a free-standing (101) film of 4 cation layers cut from polar orthorhombic (Pca21) ZrO2, polar axis c, 1×2 cell, with 1 × (O²⁻ added on the positive face and O²⁻ taken off on the negative face) per 74 Å² cell by r2SCAN+rVV10 (remark: not checked against measurements; it may have no barrier to the lower form; only metastable) → polar displacement at the film center normalized to the bulk value (along the bulk polar direction) 128 %, mid-film cation–anion polar displacement (in-plane magnitude) 0.237 Å, polar displacement of cations relative to anions at the film center, toward the positive surface 0.288 Å
amorphous oxide with a metal composition of In:Ga:Zn = 1:3:2, In atom (neighbours O at 2.04, 2.07, 2.09 and 2.14 Å; nearest metal Zn at 3.29 Å; 2.37 Å from the defect) at an O vacancy (charge +1; the missing O was bonded to 2 In, 1 Ga and 1 Zn; nearest metals In at 2.1 Å, Zn at 2.2 Å, In at 2.4 Å, Ga at 3.0 Å and Zn at 3.1 Å) by r²SCAN (remark: not checked against measurements; a learned potential made the glass; this method's Ga and In couplings were 30 to 70% too small in two measured radicals; the isotropic part lacks core polarization; this form is never the stable one in HSE06) → ¹¹⁵In Fermi contact hyperfine coupling 159 MHz, ¹¹⁵In HFCC (smallest-magnitude principal component) 152 MHz, middle eigenvalue of the In-115 hyperfine matrix (ordered by magnitude) 154 MHz, ¹¹⁵In hyperfine coupling tensor principal component (largest in magnitude) 171 MHz
c-silicon, nitrogen-platinum pair (N_Si–Pt_Si), charge 0, spin 1/2, about C1 symmetry, nucleus: Si with 4 Si at 2.35 to 2.36 Å, 5.98 Å from the atom with the most spin by DD-PBE0 on HSE06 geometries (remark: this charge is never the stable one; the isotropic part lacks core polarization) → ²⁹Si a_iso -28.3 MHz, anisotropic part b of the silicon-29 hyperfine interaction (where A∥ = a + 2b) -3.94 MHz
gas-phase dissociative electron attachment e⁻ + SiPhF3 → SiPhF2⁻ + F by r2SCAN-D4//ωB97X-D3(BJ) (remark: not checked against measurements) → thermochemical threshold Eth(0 K) 5.18 eV
(-111)-oriented monoclinic HfO₂ after surface hydroxylation (2.3 × 10¹⁴ terminal and 2.3 × 10¹⁴ bridging OH groups/cm²), Hf atom (in C8H20HfN2; bonded to 2 N, and to 4 O of the surface) of the adsorbed product of the step O-H* + O-Hf(NEt2)3* → (O)2Hf(NEt2)2* + HNEt2 (earlier: Hf(NEt2)4 binds at O-H and loses NEt2 as HNEt2), surface coverage 0.76 nm⁻² by PBEsol ΔSCF on r2SCAN+rVV10 geometries (remark: its lab check passed, but had no case like this; its calibration, in a metal, may not carry over; the product may have lower forms; less sure for a transition metal in a compound) → binding energy Eb of the hafnium 4f7/2 level with respect to the vacuum level of the surface without adsorbates (calibrated to one measured line) 20.05 eV
amorphous-phase InGaZnO₄, In atom (bonded to 6 O; 3.98 Å from the defect) at an O vacancy (charge 0; the missing O was bonded to 2 In, 1 Ga and 1 Zn; nearest metals In at 2.0 Å, In at 2.1 Å, Ga at 2.4 Å, Zn at 2.4 Å and In at 3.2 Å) by r²SCAN (remark: such values missed their lab check, which had only other elements; a learned potential made the glass) → ¹¹⁵In nuclear quadrupole coupling constant (C_Q) 249 MHz, quadrupolar asymmetry parameter ηQ 0.77
O interstitial in 1:1:4 (In:Ga:Zn) amorphous In-Ga-Zn oxide, at a site where it rests at charge 0 as a peroxide ion, with O bonded to Zn at 1.94 Å, Zn at 2.02 Å, Zn at 2.26 Å, and O bonded to In at 2.11 Å, In at 2.19 Å by HSE06 (remark: a learned potential made the glass; not checked against measurements, and a related check on crystals missed; the RPA puts such levels lower in energy; one site in one model) → Ec − ε(0/2−) 0.77 eV
indium phosphide (space group F-43m, no. 216), slip by 1/2[1-10] on the (111) plane, shuffle set, n = 2×10²⁰ cm⁻³ by r²SCAN (remark: not checked against measurements) → unstable stacking-fault energy, relaxed only along the normal 978 mJ/m², fractional slip displacement at the energy maximum, relaxed only along the plane normal 0.5, maximum restoring stress, relaxation along the plane normal only 7.80 GPa